First-principles data

PtPdTe2Se2 (space group No. 14), (0 1 0) slab, 6.5 Å thin film | GGA-PBEsol (remark: doubtful: this method may have relaxed the cell to another structure than the given one) | surface energy per unit area 0.39 J/m²
Rh3Sn (space group No. 221), (1 1 1) slab, 4.5 Å thin film | GGA-PBEsol | surface energy per unit area 1.66 J/m²
Ca3Ga2O6 (space group I4/mmm), (101) surface, 7.4 Å film | HSE12 | conduction band minimum below the vacuum level 2.63 eV
HfZr3S6Se2 (space group P1), neutral Li interstitial, 24-atom cell, from the pure elements | vdW-DF-C09 (remark: doubtful: it includes the strain energy of another functional's geometry) | E_f -1.94 eV
D022 TaAl3 (space group I4/mmm), Mn substituting for Ta, 20% Mn | r²SCAN+SOC | average DOS within approximately ±0.4 eV of the Fermi level 0.188 states/eV per atom | total spin magnetic moment of the cell 2.384 Bohr magnetons | highest spin moment of any atom 2.922 Bohr magnetons | largest single-atom μ_orb (magnitude) 0.030 Bohr magnetons
Pt2PdTe6 (space group No. 162), (11-20) slab, 10.5 Å thin film | r²SCAN+SOC | average DOS within approximately ±0.2 eV of the Fermi level 0.435 states/eV per atom
Nb7Ru6B8 (space group No. 175), phosphorus atom occupying a boron lattice site (6-fold site), 1 out of 16 | GGA-PBEsol | average DOS within approximately ±0.4 eV of the Fermi level 0.443 states/eV per atom
ordered FeCoSi0.5Ge0.5 (space group No. 31) | vdW-DF-cx | total magnetic moment per atom 0.89 μ_B/atom
YScAs2O8 (space group No. 119), neutral arsenic vacancy (site 1 of 2), 36-atom cell, μ_i = μ_i(pure element) | DFT-LDA (remark: doubtful: it includes the strain energy of another functional's geometry) | E_f 12.71 eV
TiSi2 (space group No. 153), nickel atom occupying a silicon lattice site, 1 out of 18 | GGA-PBEsol | substitution energy E_sub 1.57 eV
Ca2VO4, film, in (010) orientation,, around 14 Å in thickness, indices relative to the ordered structure's axes, outermost Ca exchanged for Pb | GGA-PBEsol | workfunction 3.58 eV
Cd4HgSe5 (space group R3m) | r²SCAN | harmonic average of the effective mass of holes over crystal directions 0.161 m_0
Ca2Mn2O2SSe (space group No. 1), iron atom occupying a manganese lattice site (9-fold site), 1 out of 8 | r²SCAN+rVV10 | total spin magnetic moment of the cell 1 Bohr magnetons | highest spin moment of any atom 3.993 Bohr magnetons
In2SSe2, 2D form | GGA-PBEsol | conduction band minimum below the vacuum level 4.54 eV
YScIn2N4 (space group No. 99), (1 1 0) slab, 4.7 Å thin film | GGA-PBEsol | conduction band minimum below the vacuum level 3.24 eV
Ge3SiC (space group No. 12), neutral germanium vacancy (next to 1 C), 30-atom cell, μ_i = μ_i(pure element) | PET-OMat-S (machine-learned potential) | E_f 1.16 eV